Computed values

1. 3C-carborundum, In dopant on a C site, net charge: +2, unpaired electrons: 3, free-carrier scattering omitted: PBEsol (partly with r2SCAN force constants) + T-matrix and Boltzmann transport (remark: the same calculation in r2SCAN missed its lab check on dopants that give free carriers; the defect's scattering is probably a little low; leaves out scattering by the defect's spin or reorientation; may not be converged in the phonon mesh; rough, as it's largely extrapolated to long waves; from a small supercell, whose images affect the defect strongly) lattice thermal conductivity at 300 K (1e21 defects/cm³) 46.8 W/(m K)
2. wurtzite aluminium nitride, P dopant on an Al site, q = -2, P relaxed off-site, no electron–phonon scattering, defect density 1e20 cm⁻³, isotropic average: HSE06 (partly with r2SCAN force constants) + T-matrix and Boltzmann transport (remark: the same calculation in r2SCAN missed its lab check on dopants that give free carriers; the defect's scattering is probably a little low) lattice thermal conductivity at 300 K (with only the defect's force-constant change) 98.2 W/(m K)
3. ZnInGaO4 (R3m), Sn on Zn's site, ordered model, charge +2, no free-carrier scattering, 1e20 defects/cm³, averaged over directions: PBEsol (partly with r2SCAN force constants) + T-matrix and Boltzmann transport (remark: the same calculation in r2SCAN missed its lab check on dopants that give free carriers; the defect's scattering is probably a little low; the real, disordered material conducts heat much less well) lattice thermal conductivity at 300 K (free paths limited by boundaries to 20 nm) 4.91 W/(m K), lattice thermal conductivity at 300 K (free paths limited by boundaries to 100 nm) 8.42 W/(m K), lattice thermal conductivity at 300 K (free paths limited by boundaries to 1000 nm) 14.2 W/(m K)
4. sapphire (aluminum(III) oxide), Ge dopant on an Al site, charge state +1, free-carrier scattering neglected, directionally averaged: HSE06 (partly with r2SCAN force constants) + T-matrix and Boltzmann transport (remark: the same calculation in r2SCAN missed its lab check on dopants that give free carriers; the defect's scattering is probably a little low) lattice thermal conductivity at 300 K (1e17 defects/cm³) 37.3 W/(m K), lattice thermal conductivity at 300 K (1e18 defects/cm³) 37.3 W/(m K), lattice thermal conductivity at 300 K (1e19 defects/cm³) 36.7 W/(m K), lattice thermal conductivity at 300 K (1e20 defects/cm³) 32.6 W/(m K), lattice thermal conductivity at 300 K (1e21 defects/cm³) 20.8 W/(m K)
5. C (Fd-3m), H on C's site, neutral, 1 unpaired electron, H relaxed off the site: r2SCAN + T-matrix and Boltzmann transport (remark: this method missed its lab check; leaves out scattering by the defect's spin or reorientation) lattice thermal conductivity at 300 K (1e17 defects/cm³) 2330 W/(m K), lattice thermal conductivity at 300 K (1e18 defects/cm³) 2220 W/(m K), lattice thermal conductivity at 300 K (1e19 defects/cm³) 1640 W/(m K), lattice thermal conductivity at 300 K (1e20 defects/cm³) 702 W/(m K)
6. corundum-type gallium sesquioxide, Sb dopant on a Ga site, charge state +2, free-carrier scattering neglected, defect concentration 1 × 10²⁰ cm⁻³, directionally averaged: HSE06 (partly with r2SCAN force constants) + T-matrix and Boltzmann transport (remark: the same calculation in r2SCAN missed its lab check on dopants that give free carriers; the defect's scattering is probably a little low) lattice thermal conductivity at 300 K (with only the defect's force-constant change) 13.9 W/(m K)
7. diamond cubic Si (Fd-3m), Ge on Si's site, neutral: PBEsol (partly with r2SCAN force constants) + T-matrix and Boltzmann transport (remark: the same calculation in r2SCAN missed its lab check) lattice thermal conductivity at 300 K (1e17 defects/cm³) 131 W/(m K), lattice thermal conductivity at 300 K (1e18 defects/cm³) 130 W/(m K), lattice thermal conductivity at 300 K (1e19 defects/cm³) 119 W/(m K), lattice thermal conductivity at 300 K (1e20 defects/cm³) 85.3 W/(m K), lattice thermal conductivity at 300 K (1e21 defects/cm³) 39.5 W/(m K)
8. wurtzite gallium mononitride (No. 186), Mg dopant on a Ga site, charge state -1, free-carrier scattering neglected, directionally averaged: HSE06 (partly with r2SCAN force constants) + T-matrix and Boltzmann transport (remark: the same calculation in r2SCAN missed its lab check on dopants that give free carriers; the defect's scattering is probably a little low) lattice thermal conductivity at 300 K (1e17 defects/cm³) 238 W/(m K), lattice thermal conductivity at 300 K (1e18 defects/cm³) 237 W/(m K), lattice thermal conductivity at 300 K (1e19 defects/cm³) 225 W/(m K), lattice thermal conductivity at 300 K (1e20 defects/cm³) 169 W/(m K), lattice thermal conductivity at 300 K (1e21 defects/cm³) 78.2 W/(m K)